First-principles data

crystal	space group	system	theory	result
NbVB	No. 139	neutral N_i, 30-atom cell	HSEsol	density of states within about 0.4 eV of the Fermi energy 0.274 states/eV per atom
MoVS4	-	neutral vanadium antisite on the Mo site in a sheet, 36-atom cell	HSE06 hybrid DFT	density of states within about 0.4 eV of the Fermi energy 0.326 states/eV per atom
IrPtSi	No. 216	Bi_Si, 1 in 8	GGA-PBEsol	density of states within about 0.4 eV of the Fermi energy 0.315 states/eV per atom
MgLaZn2In	No. 119	neutral Mg_Zn, 25-atom cell	DFT-LDA	density of states within about 0.4 eV of the Fermi energy 0.555 states/eV per atom
Sc4Cu2ZnAl	No. 166	neutral V_Zn, 32-atom cell	GGA-PBEsol	density of states within about 0.4 eV of the Fermi energy 0.913 states/eV per atom
Co2HfSi2	No. 139	Bi_Si, 10% Bi	GGA-PBEsol	density of states within about 0.4 eV of the Fermi energy 0.620 states/eV per atom
WCu4	No. 6	-	GGA-PBEsol	density of states within about 0.4 eV of the Fermi energy 0.593 states/eV per atom
Ti2NbSn	No. 123	-	r2SCAN meta-GGA	density of states within about 0.4 eV of the Fermi energy 0.833 states/eV per atom
NiCu2Al2	No. 160	Ga_Al (next to 6 Al and 6 Cu), 1 in 14	r²SCAN+rVV10	density of states within about 0.4 eV of the Fermi energy 0.473 states/eV per atom
Rh2AgSe4	No. 141	neutral Rh_Ag, 28-atom cell	HSE12	density of states within about 0.4 eV of the Fermi energy 0.284 states/eV per atom
TiClI2	No. 40	neutral V_Cl, 32-atom cell	r2SCAN meta-GGA	density of states within about 0.4 eV of the Fermi energy 0.404 states/eV per atom; spin polarisation in the vicinity of the Fermi level 88.66 %; total spin moment per cell 8.999 μ_B; largest single-site spin moment (m_max) 1.056 μ_B
Mn5Co6Si	No. 71	neutral Si_Mn (site 1 of 3), 24-atom cell	GGA-PBEsol	density of states within about 0.4 eV of the Fermi energy 0.579 states/eV per atom; spin polarisation in the vicinity of the Fermi level 71.22 %; total spin moment per cell 38.81 μ_B; largest single-site spin moment (m_max) 2.930 μ_B
Ru4GeSi3	No. 123	-	DFT-LDA	density of states within about 0.4 eV of the Fermi energy 0.174 states/eV per atom
Hf2V3Pt	No. 166	-	HSE06 hybrid DFT	density of states within about 0.4 eV of the Fermi energy 0.576 states/eV per atom
Zr2Ta4C5Si	No. 6	-	GGA-PBEsol	density of states within about 0.4 eV of the Fermi energy 0.306 states/eV per atom
Ta2MoPd	No. 123	W_Ta, 1 in 16	r2SCAN meta-GGA	density of states within about 0.4 eV of the Fermi energy 0.759 states/eV per atom
Ag3Cu4	No. 139	-	HSEsol	density of states within about 0.4 eV of the Fermi energy 0.228 states/eV per atom
BaPdSi3	No. 107	Sb_Si (5-fold site), 1 in 15	GGA-PBEsol	density of states within about 0.4 eV of the Fermi energy 0.327 states/eV per atom
Mg14YMn	P-6m2	neutral Mn-on-Mg antisite (next to 12 Mg), 32-atom cell	AM05	density of states within about 0.4 eV of the Fermi energy 0.616 states/eV per atom; spin polarisation in the vicinity of the Fermi level -20.80 %; total spin moment per cell 12.14 μ_B; largest single-site spin moment (m_max) 3.823 μ_B
Ta2Fe3Ni	R-3m	Sn substituting for Ta, 1 in 8	GGA-PBEsol	density of states within about 0.4 eV of the Fermi energy 1.024 states/eV per atom; spin polarisation in the vicinity of the Fermi level -1.01 %; total spin moment per cell 13.74 μ_B; largest single-site spin moment (m_max) 1.445 μ_B
TaMoSe3Te	No. 25	-	r2SCAN meta-GGA	density of states within about 0.4 eV of the Fermi energy 0.570 states/eV per atom
Sr2Rh4AgSb3	No. 115	-	HSE06 hybrid DFT	density of states within about 0.4 eV of the Fermi energy 0.494 states/eV per atom
Mg4Ir2GeSi	P-6m2	-	r²SCAN+SOC	density of states within about 0.4 eV of the Fermi energy 0.281 states/eV per atom
HfZr3STe7	No. 156	Y_Hf, 1 in 4	HISS	density of states within about 0.4 eV of the Fermi energy 0.116 states/eV per atom